DFT results

- TiTaNiAl₅ (P4/mmm, tetragonal), Ge_Al center (next to 8 Al and 4 Ta), sublattice concentration 1/20: DFT-r2SCAN unit cell dimension a 3.785 Å, lattice parameter c 8.447 Å, mean dopant-site bond length (CN = 12) 2.834 Å, relative change in mean atomic volume 0.033 %
- Cu₂CdGeSe₂Te₂ (C2, monoclinic): DFT-r2SCAN unit cell dimension a 12.90 Å, cell parameter along the b axis 5.986 Å, lattice parameter c 5.974 Å
- CoPdZn₂ (P4/mmm, tetragonal): DFT-r2SCAN unit cell dimension a 2.928 Å, lattice parameter c 5.907 Å, density 9.707 g/cc, mean NN distance 2.508 Å, shortest interatomic contact 2.470 Å
- 4Ha-TaSe₂: r²SCAN+D3(BJ) unit cell dimension a 3.449 Å, lattice parameter c 25.66 Å [experimental value: a = 3.436 Å (4Ha)]